Calculated properties

Task: estimate the r²SCAN result for B2 GaCo (under uniaxial strain of -3.6% in the [110] direction).
Answer: density of states within about 0.2 eV of the Fermi energy 0.514 states/eV per atom, ⟨v_F⟩ 3.120 10⁵ m/s, strain energy E_s 9.970 meV per atom and uniaxial stress (tension positive) -6.732 GPa

Task: estimate the GGA-PBEsol result for AuPd in No. 166 ((10-10) plane strained biaxially by +0.75%).
Answer: density of states within about 0.2 eV of the Fermi energy 0.651 states/eV per atom, ⟨v_F⟩ 5.173 10⁵ m/s, strain energy E_s 1.259 meV per atom and avg. in-plane stress (+ = tension) 1.754 GPa

Q: What does vdW-DF give for ordered Sn0.25Ge0.75Te in No. 6 ((001) plane strained biaxially by -3%) (remark: doubtful)?
A: The density of states within about 0.2 eV of the Fermi energy is 0.080 states/eV per atom.

Task: estimate the GGA-PBE result for CrVTaC in No. 164.
Answer: density of states within about 0.2 eV of the Fermi energy 0.727 states/eV per atom